First-principles data

According to rMS-RPBEl, intermetallic ZrAl2 (space group P6/mmm) (remark: doubtful) has an average Fermi velocity of 6.266 10⁵ m/s.
According to DFT (LDA), intermetallic HfZr3 (space group Pmm2) (remark: doubtful) has an average Fermi velocity of 2.788 10⁵ m/s.